First-principles data

- Sc₃YGaN₅ in Cmcm, No. 63: DFT (PBEsol) density 5.216 g/cm^3, average nearest-neighbour interatomic distance 2.178 Å, a-axis lattice constant 4.553 Å, length of lattice vector b 22.40 Å, c 4.539 Å, average nearest-neighbor distance around Ga (CN = 6) 2.246 Å